Calculated properties

rev-vdW-DF2 gives Ag3Cu [Pm-3m, #221] (remark: doubtful) a mean carrier speed at the Fermi energy of 9.867 10⁵ m/s.
WC predicts that YZrLi2 [Fm-3m, #225] (at the lattice parameters of YZrZn2) (remark: doubtful) has a mean carrier speed at the Fermi energy of 2.428 10⁵ m/s.
r2SCAN meta-GGA gives TaSi [Cmcm, #63] (remark: doubtful) a mean carrier speed at the Fermi energy of 6.044 10⁵ m/s.
vdW-DF3-opt1 gives Sc2RuNi [P4/mmm, #123] (remark: doubtful) a mean carrier speed at the Fermi energy of 3.840 10⁵ m/s.
MS1 gives Y2InAl [Amm2] (on the lattice of Y2InSn) (remark: doubtful) a mean carrier speed at the Fermi energy of 2.998 10⁵ m/s.
SCAN gives Ir3Li [P4/mmm] (on the lattice of Ir3Zn) a mean carrier speed at the Fermi energy of 4.774 10⁵ m/s.
HISS predicts that NbAg [P4/nmm, #129] (remark: doubtful) has a mean carrier speed at the Fermi energy of 5.462 10⁵ m/s.
optB88-vdW gives CaY2Ru [P4/mmm] (remark: doubtful) a mean carrier speed at the Fermi energy of 2.500 10⁵ m/s.